DFT results

One HF molecule in amorphous As2Se3 (at one cell's bottleneck, centred 2.24 Å from the nearest atom of the undisturbed glass, closest contact H to Se 2.04 Å) was studied in transition-state theory on r²SCAN+rVV10 (remark: not checked against measurements; a learned potential made the glass; a lower path may be missing; uncertain by an order of magnitude or more; a real film may be far more permeable), where its log10 permeability coefficient (mol m⁻¹ s⁻¹ Pa⁻¹) for that cell at 200 °C, dilute gas equals -18.3 and its log10 permeability coefficient (mol m⁻¹ s⁻¹ Pa⁻¹) for that cell at 400 °C, dilute gas equals -17.3.
Within transition-state theory on r²SCAN+rVV10, one HF molecule in Si<sub>30</sub>B<sub>8</sub>O<sub>72</sub> model of borosilicate glass with four B for every 15 Si (at one cell's bottleneck, in a ring of 6 Si, 2 B and 8 O atoms, centred 2.03 Å from the nearest atom of the undisturbed glass, closest contact H to O 1.54 Å) (remark: not checked against measurements; the glass is a bond-switching model; uncertain by an order of magnitude or more; a real film may be far more permeable) is found to have a log10 permeability coefficient (mol m⁻¹ s⁻¹ Pa⁻¹) for that cell at 200 °C, dilute gas of -16.8, a log10 permeability coefficient (mol m⁻¹ s⁻¹ Pa⁻¹) for that cell at 400 °C, dilute gas of -16.3 and a log10 permeability coefficient (mol m⁻¹ s⁻¹ Pa⁻¹) for that cell at 900 °C, dilute gas of -15.7.